Q: What does r2SCAN give for BeTe (Pnma)?
A: The density is 4.31 g/cm³, the energy above competing phases is 153 meV/atom and the cohesive energy is 3.35 eV/atom.
Measurements on BeTe (F-43m) find a cohesive energy of 661 kJ/mol (heats of formation). Measurements on BeTe (zincblende, F-43m) find a density of 5.09 g/cm³ (calculated (X-ray) density).

Task: estimate the r2SCAN result for Cr2MnSi6 (Fmmm).
Answer: density 5.22 g/cm³, energy above competing phases 31 meV/atom, cohesive energy 4.47 eV/atom and states at Fermi level 0.15 per eV per atom

Task: estimate the r2SCAN result for Gd2Fe2SiC (Immm).
Answer: volume 17.6 Å³ per atom

Q: What does HSE06 give for Ag3BiI6 (C2)?
A: The calculated least direct gap is 2.79 eV.